First-principles data

1. HN(CH3)2* → N(CH3)2* + H* on the Si-terminated NiSi2(111) surface: harmonic transition-state theory on r2SCAN+rVV10//rev-vdW-DF2 (remark: the same calculation in rev-vdW-DF2 missed its lab check on barriers) log10 of the forward rate constant in s⁻¹ (200 °C) 2.6, log10 of the forward rate constant in s⁻¹ (300 °C) 4.4, log10 of the forward rate constant in s⁻¹ (400 °C) 5.6, log10 of the backward rate constant in s⁻¹ (300 °C, per site at unit coverages) 1.0, log10 of the reaction probability per collision from the gas (300 °C) -1.7
2. Al(acac)I2* on Al/Ni-terminated NiAl(110), acac: acetylacetonate: r2SCAN+rVV10//rev-vdW-DF2 (remark: the same calculation in rev-vdW-DF2 missed its lab check) adsorption energy (negative if bound) -1.36 eV, formation energy (against Al(s), CH4(g), H2O(g), HI(g) and H2(g)) 0.51 eV
3. gas-phase ion-pair dissociation e⁻ + CaBr2 → CaBr⁺ + Br⁻ + e⁻: PBE0-D3(BJ)//ωB97X-D3(BJ) (remark: not checked against measurements) thermochemical threshold energy at 0 K 7.02 eV
4. TiSi2 (Cmcm), Pt on Si's site, the 4c Si site whose nearest neighbor is Si at 2.38 Å: RPBE + defect scattering theory (remark: not checked against measurements) residual resistivity in the dilute limit (averaged over directions) 57.9 μΩ cm per at.%
5. gas-phase dissociation YMe → Y + CH3: PBE0-D3(BJ)//ωB97X-D3(BJ) (remark: not checked against measurements; an atom's spin-orbit lowering may be too small) bond dissociation energy at 0 K 2.76 eV
6. vacant O site near the interface of SiO2 on the (001) surface of Si0.75Ge0.25 strained to Si, 0.1 Å into the amorphous SiO2 from interface 1, total charge 0, reaction: Si-Si + HF → Si-F + H-Si: DFT-HSE06 (remark: one path at one site in one model; not checked against measurements) forward barrier 1.74 eV, reverse barrier 3.00 eV, reaction energy (final less initial state) -1.27 eV
7. gaseous SiF4(SMe2): PBE0-D3(BJ) dipole moment 2.24 D, HOMO energy -6.68 eV, calculated HOMO-LUMO gap 6.32 eV, zero-point energy 234.3 kJ/mol, standard entropy at 298 K 445 J/(mol K), harmonic wavenumber of the strongest infrared band 978 cm-1
8. fragmentation of gaseous Sc(OH)2 into Sc(OH) and OH⁻ upon electron capture: PBE0-D3(BJ)//ωB97X-D3(BJ) (remark: not checked against measurements) thermochemical threshold energy at 0 K 3.57 eV